Task: estimate the DFT-PBEsol result for a (010)-oriented orthorhombic TiPdSi₂ surface (space group Pmc2₁) (slab thickness = 9.5 Å).
Answer: surface energy 1.6 J/m²

Task: estimate the MACE-MPA-0 (machine-learned potential) result for orthorhombic Hf₂ZrVN₄ (space group Cmmm).
Answer: shear modulus (Hill average) 119.1 GPa, Young's modulus (Hill average) 306.6 GPa, highest zone-centre vibration of the computed cell 506.4 cm⁻¹, energy of mixing from Hf3VN4 and Zr3VN4 in the Cmmm structure -4.555 meV/atom, Poisson's ratio (Hill average) 0.287 and longitudinal speed of sound in a polycrystal 6.216 km/s

Q: What does DFT-PBE give for a (100)-oriented orthorhombic TaNbCN surface (space group Imm2) (slab thickness = 7.5 Å)?
A: The surface energy is 2.7 J/m².

Q: What does DFT (LDA) give for a Bi-on-Te substitution in hexagonal WMoS₂Te₂ (space group P6̄m2) (sublattice concentration 1/8)?
A: The theoretical gap between filled and empty levels is 0.000 eV.

Task: estimate the HSE06@PBE result for the (001) surface of β-Ga2O3 (space group C2/m) (11.4 Å film).
Answer: ionization energy 8.2 eV

Task: estimate the DFT-PBE result for monoclinic Ge₄S₃Se₅ (space group C2).
Answer: volume 28 Å³ per atom

Q: What does DFT-r2SCAN give for a (001)-oriented c-titanium disulfide surface (slab thickness = 12.0 Å)?
A: The electron affinity is 5.9 eV.

Task: estimate the PW91 result for a thin (110)-oriented layer of aluminum nitride (thickness ≈ 11 Å, In substituted for the outermost Al).
Answer: electron affinity 3.9 eV

Q: What does SevenNet-0 (machine-learned potential) give for a Ga-on-Al substitution (site 2 of 3) in tetragonal Hf₈Al₃Ge (space group P422) (sublattice concentration 1/6)?
A: The substitution energy is -0.3 eV.

Q: What does DFT (LDA) give for a (0001)-oriented quartz-type germania surface (slab thickness = 5.8 Å)?
A: The ionization energy is 8.3 eV.

Q: What does r2SCAN+D3(BJ) give for a Sb-on-P substitution (next to 4 Ga) in tetragonal Ga₃AlP₄ (space group P4̄m2) (sublattice concentration 1/16)?
A: The substitution energy is 1.2 eV.

Task: estimate the DFT-PBEsol result for triclinic In₂GaAlSb₄ (space group P1).
Answer: lattice constant a 4.475 Å, lattice constant b 7.753 Å, lattice constant c 7.763 Å, density 5.317 g/cm³, mean distance to the nearest neighbour 2.699 Å and mean distance from Ga to its 4 nearest neighbours 2.690 Å